Q: What does r2SCAN+rVV10 give for HfCl4 adsorbed on a full inhibitor layer of butanethiol (bound by BuSH → C4H9S* + ½ H2; 6.1 per nm²), less one molecule per cell, on clean Cu(111) (1.48 nm² surface unit cell) (remark: not checked against measurements)?
A: The adsorption energy of the intact molecule, negative when bound is -0.52 eV.

Q: What does HSE06 hybrid DFT give for the Al_Ga defect in indium gallium zinc oxide (ZnInGaO4) in R3m (each chemical potential set to the energy per atom of the pure element) (remark: not checked against measurements)?
A: The formation energy with the Fermi level at midgap is -2.82 eV, the favored charge state for the Fermi level at the gap center is 0.00 e and the formation energy (charge 0, Fermi level at VBM) is -2.82 eV.

Task: estimate the rev-vdW-DF2 result for CNC(CH3)NC on the mixed cobalt/silicon-terminated CoSi (100) surface (remark: this method missed its lab check).
Answer: formation energy relative to CH4(g), NH3(g) and H2(g) 6.21 eV

Q: What does r2SCAN+rVV10 give for O-doped wurtzite Al0.75Sc0.25N with O on 6.25% of anion sites and charge-compensating vacancies on 2.08% of cation sites ((0001) film, biaxial strain ε = -1%, one Al35Sc12N45O3 quasirandom cell, no domain walls) (remark: this method missed its lab check)?
A: The piezoelectric strain coefficient d33,f of a clamped thin film, normal to the film plane is 6.56 pm/V.

Task: estimate the r2SCAN+rVV10//rev-vdW-DF2 result for the reaction MoCp(CO)2(NO)* + O* → MoCp(CO)(NO)* + CO2* on Mo(321) (remark: the same calculation in rev-vdW-DF2 missed its lab check; only an estimate, as no saddle converged; further bonds break past the saddle).
Answer: activation barrier with respect to the separately adsorbed reactants 2.65 eV

Q: What does r2SCAN+rVV10 give for HCN/hydroxylated α-Al2O3(0001), bridging OH density 15.3 nm⁻² (0.73 intact molecules per nm²)?
A: The shortest nonbonded distance from H of the adsorbed species to O of the substrate surface is 1.81 Å, the largest Δd(C-H) on adsorption is 0.032 Å and the largest Δd(C-N) on adsorption is 0.003 Å.

Q: What does rev-vdW-DF2 give for the surface step Si3H8* + F* ⟶ SiH3SiH2SiH2* + HF* on NbSi2(10-12) terminated by Si (remark: not checked against measurements)?
A: The reaction energy with each species adsorbed separately is 0.72 eV.

Q: What does CCSD(T)//ωB97X-D3(BJ) give for the gas-phase dissociative ionization e⁻ + Rh(allyl)(CO) → Rh(allyl) + CO⁺ + 2 e⁻ (remark: not checked against measurements)?
A: The thermochemical onset at 0 K is 15.93 eV.